Computed values

Q: What does r²SCAN give for MgAl4O7 [C2/c, monoclinic]?
A: The relative change in cell parameter a (%) for a relative volume change of 1% is 0.39, the percentage b-axis strain at 1% volumetric strain is 0.30 and the percent expansion of the c axis for 1% volume expansion is 0.30.

Q: What does r²SCAN give for Nb2Co2InSb [I-42d, tetragonal]?
A: The relative change in cell parameter a (%) for a relative volume change of 1% is 0.33 and the percent expansion of the c axis for 1% volume expansion is 0.33.

Q: What does r²SCAN give for ZnAl4As4Se [R3m, rhombohedral]?
A: The relative change in cell parameter a (%) for a relative volume change of 1% is 0.34 and the percent expansion of the c axis for 1% volume expansion is 0.33.

Q: What does r²SCAN+U give for Sr2MnTeO6 [I4/m, tetragonal]?
A: The relative change in cell parameter a (%) for a relative volume change of 1% is 0.36 and the percent expansion of the c axis for 1% volume expansion is 0.28.

Task: estimate the r²SCAN+rVV10 result for 2H-SnS2 [P-3m1].
Answer: relative change in cell parameter a (%) for a relative volume change of 1% 0.09 and percent expansion of the c axis for 1% volume expansion 0.82

Q: What does r²SCAN give for BiMg2O2(PO4) [Pnma, orthorhombic]?
A: The relative change in cell parameter a (%) for a relative volume change of 1% is 0.54, the percentage b-axis strain at 1% volumetric strain is 0.20 and the percent expansion of the c axis for 1% volume expansion is 0.26.

Task: estimate the r²SCAN result for CaAu2 [Imma].
Answer: relative change in cell parameter a (%) for a relative volume change of 1% 0.22, percentage b-axis strain at 1% volumetric strain 0.57 and percent expansion of the c axis for 1% volume expansion 0.20

Task: estimate the r²SCAN+U result for Ba7Ca2Mn5O20 [R-3m].
Answer: relative change in cell parameter a (%) for a relative volume change of 1% 0.36 and percent expansion of the c axis for 1% volume expansion 0.29

Q: What does r²SCAN+U give for Ti2(SO4)3 [P-1, triclinic]?
A: The relative change in cell parameter a (%) for a relative volume change of 1% is 0.51, the percentage b-axis strain at 1% volumetric strain is 0.34 and the percent expansion of the c axis for 1% volume expansion is 0.31.

Q: What does r²SCAN give for kesterite-type Cu2ZnSnSe4?
A: The relative change in cell parameter a (%) for a relative volume change of 1% is 0.34 and the percent expansion of the c axis for 1% volume expansion is 0.32.

Q: What does r²SCAN give for SmAsSe [P4/nmm, tetragonal] (remark: In frozen waves, with the same functional and other k-points, the mode nearest to the one at 254i cm⁻¹ lies at 225i, so that frequency is doubtful)?
A: The relative change in cell parameter a (%) for a relative volume change of 1% is 0.29 and the percent expansion of the c axis for 1% volume expansion is 0.41.

Q: What does r²SCAN+rVV10 give for rhombohedral Bi2Te3 [R-3m, rhombohedral]?
A: The relative change in cell parameter a (%) for a relative volume change of 1% is 0.17 and the percent expansion of the c axis for 1% volume expansion is 0.65.

Q: What does r²SCAN give for Cu3(AsO4)2 [P-1, triclinic]?
A: The relative change in cell parameter a (%) for a relative volume change of 1% is 0.18, the percentage b-axis strain at 1% volumetric strain is 0.60 and the percent expansion of the c axis for 1% volume expansion is 0.14.

Q: What does r²SCAN give for Sr2Zn2As3 [C2/m, monoclinic]?
A: The relative change in cell parameter a (%) for a relative volume change of 1% is 0.35, the percentage b-axis strain at 1% volumetric strain is 0.29 and the percent expansion of the c axis for 1% volume expansion is 0.31.

Task: estimate the r²SCAN+rVV10 result for BaSe2S [P-42_1m, tetragonal].
Answer: relative change in cell parameter a (%) for a relative volume change of 1% 0.31 and percent expansion of the c axis for 1% volume expansion 0.38

Task: estimate the r²SCAN result for Mg3PN [R-3c, rhombohedral].
Answer: relative change in cell parameter a (%) for a relative volume change of 1% 0.33 and percent expansion of the c axis for 1% volume expansion 0.35

Task: estimate the r²SCAN result for Sc8N5 [R-3m, rhombohedral].
Answer: relative change in cell parameter a (%) for a relative volume change of 1% 0.29 and percent expansion of the c axis for 1% volume expansion 0.43

Q: What does r²SCAN give for Pd7Se2 [P2_1/c, monoclinic]?
A: The relative change in cell parameter a (%) for a relative volume change of 1% is 0.38, the percentage b-axis strain at 1% volumetric strain is 0.22 and the percent expansion of the c axis for 1% volume expansion is 0.39.

Q: What does r²SCAN+rVV10 give for Ag2Al2TeSe3 [C2, monoclinic]?
A: The relative change in cell parameter a (%) for a relative volume change of 1% is 0.41, the percentage b-axis strain at 1% volumetric strain is 0.33 and the percent expansion of the c axis for 1% volume expansion is 0.24.

Task: estimate the r²SCAN+U result for Sr3Ni2O6 [R-3c, rhombohedral].
Answer: relative change in cell parameter a (%) for a relative volume change of 1% 0.35 and percent expansion of the c axis for 1% volume expansion 0.30

Task: estimate the r²SCAN result for Li4TiO4 [Cmcm, orthorhombic].
Answer: relative change in cell parameter a (%) for a relative volume change of 1% 0.33, percentage b-axis strain at 1% volumetric strain 0.41 and percent expansion of the c axis for 1% volume expansion 0.26

Q: What does r²SCAN+rVV10 give for CuSiO3 [Pmma, orthorhombic]?
A: The relative change in cell parameter a (%) for a relative volume change of 1% is 0.61, the percentage b-axis strain at 1% volumetric strain is 0.06 and the percent expansion of the c axis for 1% volume expansion is 0.33.

Q: What does r²SCAN+U give for CaFeF5 [P2_1/c, monoclinic]?
A: The relative change in cell parameter a (%) for a relative volume change of 1% is 0.64, the percentage b-axis strain at 1% volumetric strain is 0.12 and the percent expansion of the c axis for 1% volume expansion is 0.28.

Task: estimate the r²SCAN result for Sc6TeO12 [R-3, rhombohedral].
Answer: relative change in cell parameter a (%) for a relative volume change of 1% 0.34 and percent expansion of the c axis for 1% volume expansion 0.32